Calculated properties

## NH₃_ad on the CoAl(110) facet terminated by both Al and Co and already bearing I adatoms at an areal density of 3.3 nm⁻², 0.91 nm² surface supercell
RPBE//rev-vdW-DF2 results
remark: the same calculation in rev-vdW-DF2 missed its lab check on clean surfaces
E_ads (negative if bound): -0.54 eV
shift in adsorption energy vs. the clean surface (positive if weaker): -0.04 eV

## amorphous mixed oxide of indium, gallium and zinc in the atomic proportions 3:2:1, Ga atom (bonded to 4 O; 3.90 Å from the defect) at an O vacancy (charge +2; the missing O was bonded to 2 In, 1 Ga and 1 Zn; nearest metals In at 2.3 Å, In at 2.3 Å, Ga at 2.3 Å, Zn at 2.4 Å and Ga at 3.6 Å)
LAK on r²SCAN geometries results
remark: such values missed their lab check; a learned potential made the glass; includes a lasting rearrangement of the glass
⁷¹Ga C_Q: 19.5 MHz